First-principles data

With r2SCAN, we obtain for KNa2NbSbO14P3 (Cc) a ρ_calc of 3.70 g/cm^3 and a cohesive energy (E_coh) of 5.19 eV/atom.
With r2SCAN, we obtain for CuDyOTe (P4/nmm) a ρ_calc of 8.29 g/cm^3.